According to r²SCAN, Cu₂ZnCdGa₂S₆ in P1 has a hole mass (harmonic mean over directions) of 0.489 m_e, a shear modulus (Hill average) of 32.22 GPa, a Young's modulus (Hill average) of 84.88 GPa, an energy of mixing from CuCdGaS3 and CuZnGaS3 in the Cm structure of -1.731 meV/atom, a Poisson's ratio (Hill average) of 0.317 and a longitudinal speed of sound in a polycrystal of 5.200 km/s. At the r²SCAN level, a neutral Cu vacancy in Mn4CuAl5 in P4/mmm (40-atom cell, from the pure elements) shows a defect formation energy of 0.67 eV. At the r2SCAN+rVV10 level, Mg₂PbMnO₆ in R3 shows a largest spin moment on one atom of 2.647 μB. At the r²SCAN level, the (010) facet of LiAg₃Ru₂O₆ in C2/m (film thickness 4.4 Å) shows a net moment of 0.17 μB per atom. According to r²SCAN, a neutral H vacancy (site 2 of 2) in CaH2CdO2Cl2 in P3m1 (32-atom cell) has a net spin moment of the cell of 1 μB and a largest spin moment on one atom of 0.889 μB. According to GGA-PBEsol, a neutral Ti vacancy (17-fold site) in Ti5Si3N in P63/mcm (36-atom cell, from the pure elements) has a defect formation energy of 4.57 eV. At the r2SCAN+D3(BJ)-ATM level, Ge replacing P in Zn₃PBrI₂ in Pm (sublattice concentration 1/4) shows a calculated widest gap near the Fermi level of 1.067 eV and a calculated gap between filled and empty levels of 0.166 eV. At the GGA-PBEsol level, Hf₄Mn₂Fe₃Co₃ in P1̄ shows a volume of 13.3 Å³ per atom. At the HISS+SOC level, Ge₅S₂Se₂Te in Cm shows a calculated band gap of 0.53 eV. At the GGA-PBEsol level, Cd substituting for Lu in LuCuPbSe3 in Cmcm (1 in 6) shows a substitution energy of 4.16 eV. According to r2SCAN+rVV10, B replacing N (3-fold site) in hexagonal W₂N₃ (sublattice concentration 1/24) has a substitution energy of -4.13 eV. At the HSE level, the (010) facet of CaYO₂Cl in C2/m (film thickness 7.9 Å) shows an ionization potential of 6.16 eV.